First-principles data

## strontium gallium nitride (Sr₃Ga₂N₄) in Pnna, orthorhombic, gap: HSE06, wavelength: 589, thickness: 500
an independent-particle absorption spectrum (r²SCAN, shifted to HSE06's gap) results
calculated energy of the absorption threshold above the fundamental gap: 0.12 eV
refractive index at 589 nm: 2.41
Δn(589 nm): 0.081